DFT results

We ran HSE06 on r²SCAN geometries on an O atom (bonded to 2 In, 1 Ga and 1 Zn; 2.68 Å from the defect) at an O vacancy (charge 0; the missing O was bonded to 2 In and 2 Zn; nearest metals In at 1.7 Å, Zn at 1.9 Å, In at 2.1 Å, Zn at 2.1 Å and Ga at 3.4 Å) in low-density a-InGaZnO<sub>4</sub> (ρ = 5.24 g/cm³) (remark: such values missed their lab check; a learned potential made the glass) and found that its NQCC C_Q for ¹⁷O is 2.22 MHz.
We ran r²SCAN with semicore states on an O atom (bonded to 1 Ga and 3 Zn at 1.84 to 2.16 Å) in amorphous oxide with a metal composition of In:Ga:Zn = 3:1:2 (pristine structure from quench run 4) (remark: such values missed their lab check; a learned potential made the glass) and found that its NQCC C_Q for ¹⁷O is -3.67 MHz.
When an O atom (of a hydroxyl; neighbours Zn at 2.02 Å (which has 4 O), Zn at 2.09 Å (5 O), In at 2.17 Å (6 O); H at 0.996 Å; 1.0 Å from the defect) at interstitial H (charge +1; as a hydroxyl; nearest metals Zn at 2.4 Å, In at 2.6 Å, Zn at 2.6 Å, Ga at 2.7 Å and In at 2.8 Å) in amorphous In-Ga-Zn oxide (In:Ga:Zn = 2:1:1) is calculated with DFT-r2SCAN (remark: such values missed their lab check; a learned potential made the glass; includes a lasting rearrangement of the glass), the NQCC C_Q for ¹⁷O is -3.68 MHz and the electric field gradient asymmetry parameter is 0.43.
We ran r²SCAN with semicore states on an O atom (bonded to 1 In, 2 Ga and 1 Zn at 1.94 to 2.28 Å) in amorphous oxide with a metal composition of In:Ga:Zn = 1:4:1 (pristine structure from quench run 2) (remark: such values missed their lab check; a learned potential made the glass) and found that its NQCC C_Q for ¹⁷O is 2.18 MHz.
We ran DFT-r2SCAN on an O atom (bonded to 2 In and 2 Zn; 2.38 Å from the defect) at an O vacancy (charge 0; the missing O was bonded to 2 In and 2 Zn; nearest metals Zn at 1.6 Å, In at 1.7 Å, In at 2.4 Å, Zn at 2.4 Å and Zn at 3.7 Å) in amorphous oxide with a metal composition of In:Ga:Zn = 2:1:3 (remark: such values missed their lab check; a learned potential made the glass) and found that its NQCC C_Q for ¹⁷O is 2.52 MHz and its electric field gradient asymmetry parameter is 0.57.
We ran DFT-r2SCAN on an O atom (of a hydroxyl; neighbours Zn at 2.00 Å (which has 4 O), In at 2.18 Å (6 O); H at 0.976 Å; 0.98 Å from the defect) at interstitial H (charge +1; as a hydroxyl; nearest metals Zn at 2.4 Å, Zn at 2.4 Å, In at 2.7 Å, In at 3.4 Å and Ga at 3.5 Å) in amorphous oxide with a metal composition of In:Ga:Zn = 2:2:1 (remark: such values missed their lab check; a learned potential made the glass) and found that its NQCC C_Q for ¹⁷O is 6.64 MHz and its electric field gradient asymmetry parameter is 0.75.
We ran HSE06 on r²SCAN geometries on an O atom (bonded to 4 In; 3.84 Å from the defect) at an O vacancy holding two H (charge 0; as two H on metals; the missing O was bonded to 4 In; nearest metals In at 2.0 Å, In at 2.2 Å, In at 2.3 Å, In at 2.6 Å and In at 3.7 Å) in In<sub>2</sub>O<sub>3</sub> in the amorphous state (remark: such values missed their lab check; a learned potential made the glass) and found that its NQCC C_Q for ¹⁷O is -2.57 MHz.
When an O atom (bonded to 2 In and 2 Zn; 3.65 Å from the defect) at an O vacancy holding one H (charge -1; as H on metal; the missing O was bonded to 1 Ga and 2 Zn; nearest metals In at 1.6 Å, In at 1.8 Å, Zn at 1.9 Å, Zn at 3.5 Å and In at 3.6 Å) in amorphous oxide with a metal composition of In:Ga:Zn = 5:1:3 is calculated with HSE06 on r²SCAN geometries (remark: such values missed their lab check; a learned potential made the glass; it may ionize in a larger cell; metals trap two of the electrons, and in HSE06 such forms are almost never as stable as charge +1), the NQCC C_Q for ¹⁷O is 0.92 MHz.